DFT results

Calculations on C on Al's site next to Si on Al's site in alpha-Al2O3 (space group R-3c) (charge -1, spin 1/2, about C1 symmetry, nucleus: C with 2 O at 1.41 to 1.43 Å and 1 Si at 1.79 Å, part of the defect and with the most spin) with HSE yield a carbon-13 contact hyperfine coupling of 449 MHz, a dipolar ¹³C hyperfine coupling constant T (A∥ = a_iso + 2T) of 77.1 MHz, an atomic spin population (Voronoi partitioning) of 0.708 electrons, a s-orbital spin population in the atom's PAW sphere of 0.072 electrons and an integrated p spin density inside the atomic PAW sphere of 0.404 electrons. With r2SCAN on HSE06 geometries, we obtain for the Be–Be complex (BeSi–BeSi) in 4H-CSi (space group P63mc) (4H polytype, charge -1, spin 1/2, on the hexagonal site of Si and the hexagonal site of Si, about C1 symmetry, nucleus: C with 1 Be at 1.80 Å and 3 Si at 1.84 to 1.86 Å, 3.21 Å from the atom with the most spin) (remark: in a test radical the isotropic part was over 25% off the all-electron value) a carbon-13 contact hyperfine coupling of 18.2 MHz and a dipolar ¹³C hyperfine coupling constant T (A∥ = a_iso + 2T) of 7.10 MHz. With PBEsol on HSE06 geometries, we obtain for the O–B complex (OC–BC) in C (space group Fd-3m) (charge 0, spin 1/2, about Cs symmetry, nucleus: C with 3 C at 1.48 Å, with the most spin) a carbon-13 contact hyperfine coupling of 110 MHz, a dipolar ¹³C hyperfine coupling constant T (A∥ = a_iso + 2T) of 71.5 MHz and an atomic spin population (Voronoi partitioning) of 0.605 electrons. With DD-PBE0 on HSE06 geometries, we obtain for the Ca–C complex (CaAl–CN) in wurtzite AlN (space group P63mc) (charge +1, spin 1/2, about Cs symmetry, nucleus: C with 3 Al at 1.97 to 1.98 Å and 1 Ca at 2.31 Å, part of the defect, 3.75 Å from the atom with the most spin) (remark: this charge is never the stable one) a carbon-13 contact hyperfine coupling of -1.57 MHz, a dipolar ¹³C hyperfine coupling constant T (A∥ = a_iso + 2T) of -30.3 MHz and an atomic spin population (Voronoi partitioning) of -0.005 electrons.